Ni3CoSi8 (R-3m), +0.5% biaxial strain parallel to (0001) by PBE => lattice constant a 3.844 Å, lattice constant c 37.36 Å, density 4.790 g/cm³, mean distance to the nearest neighbour 2.325 Å, shortest distance from Si to its first shell of neighbours 2.285 Å, longest distance from Si to its first shell of neighbours 2.713 Å
cupric oxide (P4_2/mmc), ε_[001] = +1.5%, uniaxial by PBE => density of states within about 0.2 eV of the Fermi level 0.575 states/eV per atom, mean Fermi velocity 2.863 10⁵ m/s, energy relative to the unstrained cell 1.752 meV/atom, uniaxial stress, positive in tension 3.388 GPa
Pd3Ni3Sb2 (I-4m2) by MACE-MPA-0 (machine-learned potential) => elastic constant C44 60.16 GPa
Ge3Si3N8 (Imm2), +0.75% shear strain between [001] and [010] by PBE+D3 => calculated smallest direct gap 2.047 eV
MoTaS4 (P-6m2), +3% biaxial strain parallel to (0001) by PW91 => density of states within about 0.2 eV of the Fermi level 0.409 states/eV per atom
Heusler SnCo2Ti (Fm-3m) by LDA => magnetic moment 0.42 μB/atom [experiment: saturation moment per atom 0.482 μB (at 4.2 or 5 K)]
MgCdZnO3 (P-3m1), P-3m1 order with 33% unlike pairs by PBEsol => formation energy -1.73 eV/atom
InScO3 (R3m) by vdW-DF-C09 (remark: doubtful: it includes the strain energy of another functional's geometry) => formation energy -2.29 eV/atom